{"compound": "α-cristobalite SiO2(101) with 4.9 single silanols per nm²", "system": "reaction O-Ni(dmamp)* + H2O → O-Ni(OH)* + Hdmamp (co-reactant's ligand exchange; following O-H* + Ni(dmamp)2 → O-Ni(dmamp)* + Hdmamp; the grafted Ni is bonded to one O and one OH of the surface; dmamp = 1-dimethylamino-2-methyl-2-propoxo), 1.63 nm² cell", "method": "ωB97M-V//r2SCAN+rVV10", "remark": "not checked against measurements; the reference surface isn't in its lowest form; the reference surface relaxed to a lower form", "energy of desorption of the gaseous product [eV]": 1.46}
{"compound": "amorphous Si3N4 substrate covered with NH2 at 4.3 per nm² and NH at 4.3 per nm²", "system": "etch step (*N)2SiF2 + HF(g) + H2O(g) → (*N)SiF3 + *NH + H2O(g) (HF breaking the Si-N back bond, with H2O as the proton's relay; once the site has reacted with 1 HF), at the Si that starts bonded to F at 1.59, F at 1.60, N at 1.71 and N at 1.73 Å, whose 1.71 Å bond breaks, 1.16 nm² cell", "method": "RPBE//r2SCAN+rVV10", "remark": "not checked against measurements; a better way to the gas may need less; its edge-sharing tetrahedra may be unusually reactive; one patch of a glass that a learned potential made; one site of one small amorphous model; the surface is metastable, as it has a lower form", "desorption energy E_des of the volatile product [eV]": 0.09}